- In₂CrS₄ (Imma, #74), element: Cr: r2SCAN+U+V average Hubbard interaction ⟨U⟩ by the linear-response (LR) method at the r2SCAN level 6.54 eV, metal–ligand ⟨V⟩ (LR, r2SCAN) 0.55 eV